Simulation summary

GaAl7N8 [Cm], Ti-on-Ga substitution (Ti_Ga), ordered alloy | DFT-HSE06 (remark: this method missed its lab check) | highest stable charge state: 1 e | lowest value of q among the stable charge states: -1 e
alpha-germanium monoselenide, P-on-Se substitution (P_Se) | DD-RSH-CAM (remark: this method missed its lab check) | highest stable charge state: 0.00 e | lowest value of q among the stable charge states: -1 e
4H-silicon carbide, Sc-on-Si substitution (Sc_Si), at the 2a Wyckoff position with 4 C nearest neighbours, average distance 1.88 Å | r2SCAN with HSE06 band edges (remark: a further charge may be stable; this method missed its lab check) | highest stable charge state: 0.00 e | lowest value of q among the stable charge states: -1 e
silicon, substitutional Ca atom (Ca_Si) | r2SCAN with HSE06 band edges (remark: a charge may not be stable) | highest stable charge state: 2 e | lowest value of q among the stable charge states: -2 e
zinc-blende GeSi [F-43m], P-on-Si substitution (P_Si) | DD-RSH-CAM (remark: this method missed its lab check) | highest stable charge state: 1 e | lowest value of q among the stable charge states: 0.00 e
GeSi3 [P-4m2], Sr-on-Si substitution (Sr_Si), chemically ordered alloy, 2g lattice site, coordination shell of 2 Si and 2 Ge with mean radius 2.38 Å | r2SCAN with HSE06 band edges (remark: a further charge may be stable; this method missed its lab check) | highest stable charge state: 0.00 e
rutile GeO2 [P42/mnm], Sn on Ge's site | DD-RSH-CAM (remark: a charge may not be stable; a further charge may be stable) | highest stable charge state: 2 e | lowest value of q among the stable charge states: 0.00 e
hexagonal lanthana, Cd-on-La substitution (Cd_La) | r2SCAN with HSE06 band edges (remark: a further charge may be stable; this method missed its lab check) | highest stable charge state: 1 e | lowest value of q among the stable charge states: -3 e